amorphous InGaZnO4 (cooled at 3 K/ps), O atom (bonded to 2 In and 1 Ga; 2.57 Å from the defect) at an O vacancy (charge 0; the missing O was bonded to 3 In and 1 Zn; nearest metals In at 1.4 Å, In at 2.0 Å, In at 2.7 Å, Zn at 2.7 Å and Ga at 3.1 Å) by r²SCAN (remark: such values missed their lab check; a learned potential made the glass; it may ionize in a larger cell; the sign means little, as η is near 1) → quadrupole coupling C_Q of ¹⁷O 4.74 MHz, field-gradient asymmetry η 0.93